First-principles data

| compound | space group | case | functional | remark | E$_{vac}$ − E$_F$ [eV] |
|---|---|---|---|---|---|
| (110)-oriented Ta$_5$WMo$_4$ surface | No. 123 | 4.5 Å film | DFT-PBEsol | - | 4.6 |
| (110)-oriented Sc$_4$Ni$_2$GaGe$_4$ surface | No. 12 | 3.8 Å film | HSE12s | - | 3.7 |
| (010)-oriented Mg$_2$Y$_3$Au$_3$In surface | No. 38 | 6.5 Å film | DFT-HSE06 | - | 3.3 |
| Mg2ScSn3 | Cmmm | (010) surface, 21.4 Å film | DFT-r2SCAN | - | 3.8 |
| (10$\bar{1}$0)-oriented YRhZn surface | No. 189 | 18.3 Å film | MS-PBEl | - | 2.9 |
| (110)-oriented VWSn surface | No. 139 | 8.9 Å film | DFT-r2SCAN | doubtful | 4.7 |
| (101)-oriented LaRhAsF surface | No. 129 | 3.6 Å film | DFT-PBEsol | - | 3.7 |
| (001)-oriented Ag$_2$Cu surface | No. 129 | 11.1 Å film | DFT-HSE06 | doubtful | 4.1 |